Calculated properties

InGaZnO4 with an amorphous structure, In atom (neighbours O at 2.05, 2.11, 2.22, 2.25, 2.27 and 2.61 Å; nearest metal Zn at 3.04 Å; 2.66 Å from the defect) at interstitial H (charge +1; as a hydroxyl; nearest metals Ga at 2.4 Å, In at 2.5 Å, In at 2.7 Å, In at 2.9 Å and In at 3.0 Å); HSE06 ΔSCF on r²SCAN geometries (remark: not checked against measurements; a learned potential made the glass; without the cell's charged background, about 0.2 eV higher per unit of positive charge); EB(In 3d) − ⟨EB(In 3d, defect-free film)⟩ 0.25 eV